Computed values

According to optB86b-vdW on r2SCAN geometries, solute Ga atoms in HfC in No. 225 (Δμ_i ≤ 0 and vacancy E_f ≥ 0 as the only bounds on the rich limits, no limits from other compounds) (remark: the same calculation in r2SCAN missed its lab check; this route is in doubt) has a Q (V_Hf mechanism, equilibrium, Hf-rich, from the most stable site) of 14.02 eV and an equilibrium activation energy Q for diffusion via Hf vacancies in the C-rich limit, measured from its lowest-energy site of 9.79 eV.
At the r2SCAN meta-GGA level, C on O's site with added H near the interface of amorphous SiO2 on amorphous InGaZnO4 (1.7 Å into the amorphous InGaZnO4 from interface 1) (remark: one site in one model; one charge is only metastable; the passivant doesn't stay bonded at the defect; includes a wider rearrangement of the stack; the same calculation in HSE06 missed its lab check) shows a (+3/+2) charge transition level above the a-InGaZnO4 VBM of 2.19 eV.
According to r2SCAN+rVV10//rev-vdW-DF2, NH2NH adsorbed on the (110) face of molybdenum with an existing adlayer of 2.3 EtCp/nm² (1.75 nm² of surface per periodic cell) (remark: the same calculation in rev-vdW-DF2 missed its lab check on clean surfaces) has an E_f (vs. NH3(g), H2(g)) of 0.36 eV.
According to DD-r2SCAN + one-dimensional multiphonon theory with HSE06 coupling, interstitial W in alpha-Al2O3 in R-3c (net spin 1 μB at charge -1 and 0 μB at charge -2) (remark: one charge is never the lowest (negative U); such values missed their lab check badly, and real capture can be far faster) has an electron trapping cross-section at room temperature, direct multiphonon mechanism, trap charge -1 before capture of 2.1e-19 cm².
At the r2SCAN+rVV10 level, atomic N adsorbed on α-quartz SiO2(10-10) with 7.6 vicinal silanols per nm² (coverage 0.76 per nm²) (remark: this method missed its lab check; at best metastable, as a reacted form is lower in r2SCAN+rVV10; a bond of the surface opens) shows a ΔE_ads (negative means binding) of -0.27 eV and an E_ads (vs. ½ N2) of 4.53 eV.
At the r2SCAN+rVV10 level, the reaction Si-O + H2 → Si-H + H-O of one molecule with one Si-O bond in amorphous Zn2SiO4 (at one 1.61 Å bond picked as typical, with the attacked Si bonded to 4 O, and the leaving O to 1 Si and 2 Zn at angles of 118° and 148° to the bond, before the molecule comes) (remark: a learned potential made the glass) shows a net charge on the attacked Si by Bader partitioning of 3.22 e and a partial charge (Bader) on the leaving O of -1.50 e.
At the r2SCAN molecular dynamics level, one impact of a neutral 50 eV Ar atom on bare (111) face of Cu (incident axis tilted 55° from the surface normal, two top-layer Cu atoms 1.03 and 1.82 Å off axis, slab T = 0 K, depth from the top host atom (+ below, − above)) (remark: one trajectory, not a mean) shows a slab kinetic energy at 0.8 fs of 0.00 eV, a slab kinetic energy at 5 fs of 0.00 eV, a slab kinetic energy at 9.2 fs of 0.00 eV, a slab kinetic energy at 13.4 fs of 0.00 eV, a slab kinetic energy at 17.6 fs of 0.00 eV and a slab kinetic energy at 21.8 fs of 0.01 eV.
At the r2SCAN+rVV10 on rev-vdW-DF2 geometries level, an ordered monolayer of the phosphonic acid C6H7O3P (R-PO(OH)2 → RPO3H* + ½ H2, R = phenyl) on unmodified silver (111) (remark: this kind of calculation missed its lab check) shows an energetically most favorable coverage on a per-molecule basis (out of 3.47, 3.97 and 4.63) of 4.63 molecules/nm².
According to r2SCAN meta-GGA, an O atom (bonded to 4 Zn; 3.89 Å from the defect) at interstitial H (charge -1; as a hydroxyl; nearest metals Zn at 2.4 Å, Zn at 2.5 Å, Zn at 2.5 Å, Zn at 2.8 Å and Zn at 3.1 Å) in amorphous gallium zinc oxide with an atomic Ga:Zn ratio of 1:5 (remark: such values missed their lab check; a learned potential made the glass; it may ionize in a larger cell; metals trap two of the electrons, and in HSE06 such forms are almost never as stable as charge +1) has a ¹⁷O NMR quadrupolar coupling parameter C_Q of -1.71 MHz and an EFG asymmetry parameter η of 0.59.
According to r2SCAN ΔSCF on r2SCAN+rVV10 geometries, a C atom (in C5H7O2; bonded to O and 2 C; one of 2 alike) of reacted acetylacetone (enol) (split into C5H7O2 (on La) and H (on O)) on hydroxylated hexagonal La2O3(0001), with 10.0 OH per nm² (coverage 0.83 per nm²) (remark: not checked against measurements; one of several forms of this termination; the surface is metastable, as it has a lower form; other products may be lower; a little less sure, as it converged slowly) has a ΔBE of C 1s with respect to C bonded to O and 2 C in isolated acetylacetone (C-O 1.25 Å, C-C 1.43 to 1.50 Å) of -1.97 eV and a final-state (screening) part of the C 1s shift (relative to C bonded to O and 2 C in gaseous Hacac, C-O 1.25 Å, C-C 1.43 to 1.50 Å) of -1.24 eV.
At the HSE06 on r2SCAN geometries level, an H atom (neighbours Ga at 1.53 Å (which has 3 O), In at 2.38 Å (5 O); nearest O at 2.40 and 2.57 Å) at an O vacancy holding one H (charge -1; as H on metal; the missing O was bonded to 2 In and 2 Ga; nearest metals In at 1.6 Å, In at 2.0 Å, Ga at 2.2 Å, Ga at 3.0 Å and Ga at 3.3 Å) in amorphous In-Ga oxide (In:Ga = 2:1) (remark: such values missed their lab check, which had only other elements; a learned potential made the glass; it may ionize in a larger cell; metals trap two of the electrons, and in HSE06 such forms are almost never as stable as charge +1; includes a lasting rearrangement of the glass) shows a ²H quadrupole coupling constant C_Q of 0.087 MHz and an EFG asymmetry parameter η of 0.06.
At the HSE06 on r2SCAN geometries level, an extra Ti atom in amorphous HfSiO4 (charge +4, Fermi level at mid-gap, mean over cells' lowest sites) (remark: not checked against measurements; a learned potential made the glass) shows a solution energy referenced to the isolated Ti atom of -6.22 eV.